Calculations on Na2CaMnAl2(PO4)2(OH)2F4 (P-1) with r2SCAN+U yield an electron density of states mass of 0.51 m_e, an effective density of conduction states at 300 K of 9e+18 per cm³, a distance to the next conduction band of its spin of 0.25 eV, a hole mass of 34 m_e, a hole density of states mass of 12 m_e and an effective density of valence states at 300 K of 1e+21 per cm³.
Calculations on Cu7S4 (Pnma) with r2SCAN yield a resistivity times mean free path along worst axis of 93.7 ×10⁻¹⁶ Ω m².
Calculations on C20H20Cl4CuN14 (P-1) with r2SCAN+rVV10 shifted to the HSE06 gap yield a refractive index at 589 nm (at 24° from c) of 1.69, a refractive index at 589 nm (at 47° from a) of 1.83 and a refractive index at 589 nm (at 23° from b) of 1.85.
With r2SCAN, we obtain for Sc5Ni2Te (I4/mcm) a states at the Fermi level of 0.58 per eV per atom.
With r2SCAN, we obtain for DyAuAl (Pnma) a reflectance (450 nm) of 45 %, a reflectance (550 nm) of 52 %, a reflectance (633 nm) of 58 % and a reflectance (650 nm) of 59 %.
Calculations on PtSnSe (Pca2_1) with r2SCAN yield a gap slope with pressure of 23.5 meV/GPa, a calculated gap slope with log volume of -2.74 eV, a calculated least direct gap slope with log volume of -0.37 eV and a hydrostatic bulk modulus of 117 GPa.
With r2SCAN, we obtain for Co2AlSi (P4/mmm) a wavelength (dip in reflectance) of 720 nm and a reflectance (dip in reflectance) of 32 %.
With r2SCAN, we obtain for NbCo2Ir (Ama2) a largest spin moment within a sphere of 1.33 μB and a best other order less best altermagnet of -40 meV per magnetic atom.
Calculations on Mg2HfRh3 (P-3m1) with r2SCAN yield a mean Bader charge (Mg) of 1.59 e, a mean Bader charge (Hf) of 1.64 e and a mean Bader charge (Rh) of -1.61 e.
Calculations on Ba13Ca2 (P-1) with r2SCAN yield an elastic constant (C11) of 17.3 GPa, an elastic constant (C12) of 4.3 GPa, an elastic constant (C13) of 5.0 GPa, an elastic constant (C22) of 14.9 GPa, an elastic constant (C23) of 6.6 GPa and an elastic constant (C33) of 15.0 GPa.
With r2SCAN+rVV10 shifted to the HSE06 gap, we obtain for CsTlAg2Cl4 (I222) a refractive index at long wavelengths of 1.90, an electronic permittivity of 3.61, a refractive index at 589 nm of 1.95, a birefringence at long wavelengths of 0.058, a birefringence at 589 nm of 0.059 and a Abbe number of 23.
With r2SCAN, we obtain for Ni8RuSe8 (Fm-3m) a calculated band gap of 0.00 eV.